Computed values

Calculations on a Ge dangling bond (backed by two Si and one Ge) with N in place of the Ge near the interface of SiO2 on relaxed Si0.5Ge0.5(001) (1.4 angstroms inside the Si<sub>0.5</sub>Ge<sub>0.5</sub> from interface 1) with DFT (r2SCAN) (remark: one site in one model; one charge is only metastable; the same calculation in HSE06 missed its lab check) yield a 0/-1 trap level above the Si<sub>0.5</sub>Ge<sub>0.5</sub> valence band edge of 0.84 eV and a -1/-2 trap level above the Si<sub>0.5</sub>Ge<sub>0.5</sub> valence band edge of 0.89 eV.